DFT (r2SCAN) run on Si diffusion along the Σ11 (332)[1-10] symmetric tilt grain boundary in bcc W (remark: this method missed its lab check) finished: activation enthalpy of diffusion in the [1-10] direction, including any defect formation enthalpy = 3.85 eV, activation enthalpy of diffusion in the [11-3] direction, including any defect formation enthalpy = 2.87 eV, activation energy difference relative to bulk diffusion, along the easiest direction = -2.38 eV, Qgb − Qv + E_seg (minimum over directions, E_seg < 0 for segregation) = -3.73 eV
PBEsol on HSE06 geometries run on BN [F-43m], Mg on B's site next to interstitial H, charge +1, spin 1/2, about Cs symmetry (remark: probably depends on the cell's size) finished: N↑ − N↓ summed over all B atoms = 0.04 electrons, N↑ − N↓ summed over all H atoms = 0.00 electrons, N↑ − N↓ summed over all Mg atoms = 0.02 electrons, N↑ − N↓ summed over all N atoms = 0.94 electrons
HISS run on gallium arsenide, vacancy–As defect pair (V_Ga–As_Ga), M_tot = 1 μ_B at q = 0, M_tot = 0 μ_B at q = -1 (remark: the carrier changes its orbital on the way; from an extrapolated curve; such barriers missed their lab check, and real ones can be far lower) finished: Eb,n (classical, CC diagram, q = 0 before capture) = 0.51 eV
RPBE//rev-vdW-DF2 run on elementary step SiH4* → SiH3* + H* on the Si-terminated (110) surface of Mo3Si at a preadsorbed Si coverage of 8.9 nm⁻², slab cell with a surface area of 1.35 nm² (remark: not checked against measurements) finished: energy change of the surface reaction, each species adsorbed on its own = -0.88 eV
DFT (r2SCAN) run on ZnSe (F-43m) with Ga on 6.25% of the Zn sites (1.4×10²¹ cm⁻³), periodic array of neutral dopants, at the undoped r2SCAN lattice, no spin-orbit coupling (remark: not checked against measurements; its carriers are neither clearly free nor bound) finished: mean energy of the majority-spin Ga s level in the conduction band (above the valence band edge) = 2.16 eV, bottom of the majority-spin Ga s level in the conduction band (above the valence band edge) = 1.98 eV, top of the majority-spin Ga s level in the conduction band (above the valence band edge) = 2.23 eV, filling of the majority-spin Ga s level in the conduction band = 93 %, share on Ga of the majority-spin Ga s level in the conduction band = 35 %
DFT (r2SCAN) run on am-Ga2O3, O atom (bonded to 3 Ga; 3.04 Å from the defect) at an O vacancy (charge +2; the missing O was bonded to 3 Ga; nearest metals Ga at 1.9 Å, Ga at 2.1 Å, Ga at 2.4 Å, Ga at 3.5 Å and Ga at 3.5 Å) (remark: such values missed their lab check; a learned potential made the glass) finished: electric quadrupole coupling constant C_Q of the O-17 nucleus = 4.47 MHz, EFG asymmetry parameter η = 0.67
DFT (r2SCAN) run on amorphous phase of In-Ga-Zn-O with 4:1:1 cation stoichiometry, O atom (neighbours In at 2.19 Å (which has 6 O), In at 2.21 Å (4 O), In at 2.23 Å (6 O), In at 2.23 Å (6 O); 2.85 Å from the defect) at interstitial H (charge -1; as H on metal; nearest metals In at 1.8 Å, In at 3.1 Å, In at 3.4 Å, In at 3.5 Å and In at 3.5 Å) (remark: such values missed their lab check; a learned potential made the glass; usually not the lowest form at this charge) finished: electric quadrupole coupling constant C_Q of the O-17 nucleus = 1.72 MHz, EFG asymmetry parameter η = 0.48
DFT (r2SCAN) run on non-crystalline HfO2 bearing 6.7 OH nm⁻², then with Cl in place of OH at 5.0 nm⁻², recoil ejection of Cl from the surface, Cl bonded to 3 Hf atoms of the slab and 2.01 Å lower than the highest atom, initial velocity along the outward normal, 1.19 nm² supercell, T = 0 K (remark: a learned potential made the glass) finished: mean length of its Cl-Hf bonds to the surface before the kick = 2.75 angstrom, pre-kick Bader charge of the kicked Cl = -0.68 e, mean Bader charge on the bonded Hf neighbors before the kick = 2.56 e